Calculations on aq. H2O2 oxidation of Zn(OH)(H2O)2-SeH (Zn-Se bond, ZnSe cluster model) (3 further explicit waters, etchant at 1 mol/L, multistep oxidation) with ωB97M-V/SMD//B3LYP-D4 (remark: this method missed its lab check; includes the metal's uptake of water; the metal may hold too few waters) yield a ΔE_elec of the reactant complex vs. separated reactants of -82.8 kJ/mol, a relative electronic energy of TS1 (Zn–O bond forming, separated reactants = 0) of -31.6 kJ/mol, an electronic energy ΔE of the intact-bond intermediate with a new non-aqua ligand on the metal, measured from the isolated reactants of -70.6 kJ/mol and an electronic energy of the post-reaction complex with respect to the separated reactants of -228.4 kJ/mol. Calculations on the aqueous cleavage of the Ge-H bond of Ge(GeH3)3-H (a cluster model of germanium) by HF2⁻ with NH4⁺ (3 further explicit waters, etchant at 1 mol/L, its parts already together, direct path with no adduct) with ωB97M-V/SMD//B3LYP-D4 (remark: this method missed its lab check) yield a ΔE_elec of the reactant complex vs. separated reactants of -36.5 kJ/mol, an electronic energy of the transition state relative to the separated reactants (Ge-F forms, Ge-H breaks and H transfer) of 83.0 kJ/mol and an electronic energy of the post-reaction complex with respect to the separated reactants of -18.0 kJ/mol. Calculations on the aqueous Zn(OH)(H2O)2-SeH + HCl reaction (Zn–Se cleavage, ZnSe cluster model) (3 further explicit waters, etchant at 1 mol/L, its parts already together, a path on which the metal first binds the new group) with ωB97M-V/SMD//B3LYP-D4 (remark: this method missed its lab check; includes the metal's uptake of water; the metal may hold too few waters) yield a ΔE_elec of the reactant complex vs. separated reactants of -131.2 kJ/mol, a relative electronic energy of TS1 (Zn–Cl bond forming, separated reactants = 0) of -124.7 kJ/mol, an electronic energy ΔE of the intact-bond intermediate with a new non-aqua ligand on the metal, measured from the isolated reactants of -153.7 kJ/mol, an electronic energy of the second transition state (Zn–Se bond breaking) with respect to the isolated reactants of -97.2 kJ/mol and an electronic energy of the post-reaction complex with respect to the separated reactants of -107.4 kJ/mol. Calculations on H2PO4⁻-mediated Si–N bond breaking in the Si(NH2)(OH)2-N(SiH3)2 cluster model of silicon nitride in water (3 further explicit waters, etchant at 1 mol/L, associative path) with ωB97M-V/SMD//B3LYP-D4 (remark: this method missed its lab check) yield a ΔE_elec of the reactant complex vs. separated reactants of -61.8 kJ/mol, a relative electronic energy of TS1 (Si–O bond forming, separated reactants = 0) of -43.0 kJ/mol, a first-intermediate (adduct) electronic energy relative to the free reactants of -95.4 kJ/mol, an electronic energy of TS2 (H transfer) relative to the separated reactants of -53.0 kJ/mol, an electronic energy of the adduct intermediate IM2 with respect to the separated reactants of -64.1 kJ/mol and an electronic energy of TS3 (Si-N bond cleavage) relative to the separated reactants of -53.8 kJ/mol. Calculations on Nb-N cleavage by aqueous HF2⁻ etchant on surface-oxidized Nb nitride (surface cluster model NbO(OH)2-NHNbO(OH)2) (3 further explicit waters, etchant at 1 mol/L, a path on which the metal first binds the new group) with ωB97M-V/SMD//B3LYP-D4 (remark: this method missed its lab check; includes the metal's uptake of water; the metal may hold too few waters; forms with a further bridge, which can be much lower, were left out) yield a ΔE_elec of the reactant complex vs. separated reactants of -171.1 kJ/mol, a relative electronic energy of TS1 (Nb–F bond forming, separated reactants = 0) of -155.7 kJ/mol, an electronic energy change from separated reactants to the second intermediate, in which the metal has gained a ligand other than water and the bond is still intact of -231.2 kJ/mol and an electronic energy of the post-reaction complex with respect to the separated reactants of -270.2 kJ/mol. With ωB97M-V/SMD//B3LYP-D4, we obtain for aq. Br2 oxidation of Zn(OH)(H2O)2-SeH (Zn-Se bond, ZnSe cluster model) (3 further explicit waters, etchant at 1 mol/L, multistep oxidation) (remark: this method missed its lab check; includes the metal's uptake of water; the metal may hold too few waters) a ΔE_elec of the reactant complex vs. separated reactants of -69.1 kJ/mol, a relative electronic energy of TS1 (Se–Br bond forming, separated reactants = 0) of -64.3 kJ/mol, an electronic energy of the intermediate relative to the separated reactants (with the bond whole and no new group other than water on the metal) of -130.7 kJ/mol, an electronic energy of the second transition state relative to the separated reactants (Zn-Se breaks and Br-Br breaks) of -141.1 kJ/mol and an electronic energy of the post-reaction complex with respect to the separated reactants of -196.3 kJ/mol. With ωB97M-V/SMD//B3LYP-D4, we obtain for Ge-O bond rupture in the SiGe-oxide model cluster Ge(OH)F2-OSiH3 by the F⁻ anion in aqueous media (3 further explicit waters, etchant at 1 mol/L, associative path) (remark: this method missed its lab check) a ΔE_elec of the reactant complex vs. separated reactants of -53.9 kJ/mol, a relative electronic energy of TS1 (Ge–O bond forming, separated reactants = 0) of -54.9 kJ/mol, a first-intermediate (adduct) electronic energy relative to the free reactants of -90.3 kJ/mol, an electronic energy of TS2 (H transfer) relative to the separated reactants of -83.3 kJ/mol, an electronic energy of the adduct intermediate IM2 with respect to the separated reactants of -106.5 kJ/mol and a relative electronic energy of TS3 (Ge-F bond formation with one H transfer) vs. separated reactants of -73.8 kJ/mol. Calculations on the reaction SiF3-H + HF2⁻ in water with NH4⁺, breaking the Si-H bond (3 further explicit waters, etchant at 1 mol/L, its parts already together, associative path) with ωB97M-V/SMD//B3LYP-D4 (remark: this method missed its lab check) yield a ΔE_elec of the reactant complex vs. separated reactants of -21.5 kJ/mol, a first-intermediate (adduct) electronic energy relative to the free reactants of -39.6 kJ/mol, an E_elec of the Si–F bond-forming transition state TS2 relative to the sum of the isolated reactant energies of -37.1 kJ/mol, an electronic energy of the adduct intermediate IM2 with respect to the separated reactants of -74.0 kJ/mol, a TS3 electronic energy referenced to the free reactants (Si-O bond-breaking and H-transfer step) of -61.7 kJ/mol and a relative electronic energy of intermediate 3 (adduct, separated reactants as zero) of -75.0 kJ/mol. Calculations on HF2⁻-induced splitting of TaO(OH)2-OTaO(OH)2 (Ta2O5 model cluster) at its Ta–O bond under aqueous conditions (1 further explicit water, etchant at 1 mol/L, a path on which the metal first binds the new group) with ωB97M-V/SMD//B3LYP-D4 (remark: this method missed its lab check; includes the metal's uptake of water; the metal may hold too few waters; with so few waters the separated reactants lie too high, so the etchant seems too reactive; forms with a further bridge, which can be much lower, were left out) yield a ΔE_elec of the reactant complex vs. separated reactants of -81.7 kJ/mol, a relative electronic energy of TS1 (Ta–F bond forming, separated reactants = 0) of -74.3 kJ/mol, an electronic energy of the first intermediate (bond intact, new non-water ligand on the metal) relative to the separated reactants of -146.4 kJ/mol, a ΔE_TS2 vs. isolated reactants, Ta-F formation + H transfer of -126.4 kJ/mol, an electronic energy change from separated reactants to the second intermediate, in which the metal has gained a ligand other than water and the bond is still intact of -207.6 kJ/mol and an electronic energy of TS3 (Ta-O bond cleavage) relative to the separated reactants of -148.6 kJ/mol. With ωB97M-V/SMD//B3LYP-D4, we obtain for the aqueous cleavage of the Si-C bond of SiF3-CH2CH2SiH3 (a cluster model of SiC or SiCO) by acid hydrolysis with H3O⁺ (3 further explicit waters, etchant at 1 mol/L, associative path) (remark: this method missed its lab check; probably too high, as the hydronium must stay beside the bond) a ΔE_elec of the reactant complex vs. separated reactants of -19.3 kJ/mol, a relative electronic energy of TS1 (Si–O bond forming, separated reactants = 0) of -5.6 kJ/mol, an electronic energy of the adduct intermediate relative to the separated reactants of -9.6 kJ/mol, an electronic energy of the second transition state relative to the separated reactants (Si-O forms, Si-C breaks and 2 H transfers) of 115.6 kJ/mol and an electronic energy of the post-reaction complex with respect to the separated reactants of -93.8 kJ/mol. Calculations on hydrolytic Si–O bond cleavage in the tin silicate cluster SiF3-OSn(OH)3 with aqueous H3O⁺ as the acid (3 further explicit waters, etchant at 1 mol/L, associative path) with ωB97M-V/SMD//B3LYP-D4 (remark: this method missed its lab check; includes the metal's uptake of water; the metal may hold too few waters; forms with a further bridge, which can be much lower, were left out) yield a ΔE_elec of the reactant complex vs. separated reactants of -124.3 kJ/mol, a TS1 electronic energy relative to infinitely separated reactants (Si-O bond forming, H transferring) of -90.8 kJ/mol, a first-intermediate (adduct) electronic energy relative to the free reactants of -116.5 kJ/mol, an electronic energy of the adduct intermediate IM2 with respect to the separated reactants of -112.4 kJ/mol, an electronic energy of TS3 (Si-O bond cleavage) relative to the separated reactants of -92.5 kJ/mol and an electronic energy of the post-reaction complex with respect to the separated reactants of -113.4 kJ/mol. With ωB97M-V/SMD//B3LYP-D4, we obtain for silicon-germanium bond oxidation by an aqueous etchant of H2O2 plus NH3 in the SiH2(OH)-GeH3 cluster used to model SiGe (3 further explicit waters, etchant at 1 mol/L, its parts already together, multistep oxidation) (remark: this method missed its lab check) a ΔE_elec of the reactant complex vs. separated reactants of -39.9 kJ/mol, a TS1 electronic energy relative to infinitely separated reactants (Si-O bond forming, H transferring) of -13.7 kJ/mol, an electronic energy of the adduct intermediate relative to the separated reactants of -39.0 kJ/mol, a ΔEel of the second saddle point vs. separated reactants, Ge-O forms, Si-Ge breaks, O-O breaks and H transfer of -19.3 kJ/mol and an electronic energy of the post-reaction complex with respect to the separated reactants of -504.3 kJ/mol. With ωB97M-V/SMD//B3LYP-D4, we obtain for Si-H bond cleavage in SiH(SiH3)2-H (Si cluster model) by aqueous HF (2 further explicit waters, etchant at 1 mol/L, associative path) (remark: this method missed its lab check) a ΔE_elec of the reactant complex vs. separated reactants of -15.8 kJ/mol, an electronic energy of TS1 (Si–F bond formation and 2 H transfers) relative to the separated reactants of 60.7 kJ/mol, an electronic energy of the adduct intermediate relative to the separated reactants of 60.6 kJ/mol, a ΔEel(TS2, Si–H cleavage + H transfer) vs. separated reactants of 61.5 kJ/mol and an electronic energy of the post-reaction complex with respect to the separated reactants of -65.3 kJ/mol. With ωB97M-V/SMD//B3LYP-D4, we obtain for the hydrolysis of the Si–F bond in Si(SiH3)3–F (a cluster model of halogen-etched silicon) in aqueous solution (no further explicit waters, etchant at 1 mol/L, direct path with no adduct) (remark: this method missed its lab check) a ΔE_elec of the reactant complex vs. separated reactants of -19.6 kJ/mol, a ΔE_elec of the TS relative to the reactant asymptote, Si-O forms, Si-F breaks, one H transfers of 91.7 kJ/mol and an electronic energy of the post-reaction complex with respect to the separated reactants of 10.1 kJ/mol. With ωB97M-V/SMD//B3LYP-D4, we obtain for the aqueous TaO(OH)2-OTaO(OH)2 + H3PO4 reaction (Ta–O cleavage, Ta2O5 cluster model) (2 further explicit waters, etchant at 1 mol/L, a path on which the metal first binds the new group) (remark: this method missed its lab check; includes the metal's uptake of water; the metal may hold too few waters; forms with a further bridge, which can be much lower, were left out) a ΔE_elec of the reactant complex vs. separated reactants of -122.4 kJ/mol, a relative electronic energy of TS1 (Ta–O bond forming, separated reactants = 0) of -124.0 kJ/mol, an electronic energy of the first intermediate (bond intact, new non-water ligand on the metal) relative to the separated reactants of -165.6 kJ/mol, an E_elec of the Ta–O bond-forming transition state TS2 relative to the sum of the isolated reactant energies of -165.4 kJ/mol, an electronic energy change from separated reactants to the second intermediate, in which the metal has gained a ligand other than water and the bond is still intact of -195.1 kJ/mol and an electronic energy of TS3 (Ta-O bond cleavage) relative to the separated reactants of -126.9 kJ/mol. Calculations on the aqueous GeH2(SiH3)-SiH3 + HF reaction (Ge–Si cleavage, SiGe cluster model) (6 further explicit waters, etchant at 1 mol/L, direct path with no adduct) with ωB97M-V/SMD//B3LYP-D4 (remark: this method missed its lab check) yield a ΔE_elec of the reactant complex vs. separated reactants of -27.3 kJ/mol, a ΔE_elec of the TS relative to the reactant asymptote, Ge-F forms, Ge-Si breaks, one H transfers of 124.6 kJ/mol and an electronic energy of the post-reaction complex with respect to the separated reactants of -28.7 kJ/mol. With ωB97M-V/SMD//B3LYP-D4, we obtain for water-induced In–N bond scission in aqueous In(NH2)2(NH3)-NHIn(NH2)2(NH3) (a molecular model of InN) (3 further explicit waters, in pure water, hydrolysis) (remark: this method missed its lab check; includes the metal's uptake of water; the metal may hold too few waters; forms with a further bridge, which can be much lower, were left out) a ΔE_elec of the reactant complex vs. separated reactants of -257.3 kJ/mol, a transition-state electronic energy for In–N bond cleavage relative to separated reactants of -214.9 kJ/mol and an electronic energy of the post-reaction complex with respect to the separated reactants of -232.0 kJ/mol.